* BiGa2Rh4Nb4Sb [I-4]: r²SCAN+rVV10 formation energy -0.51 eV/atom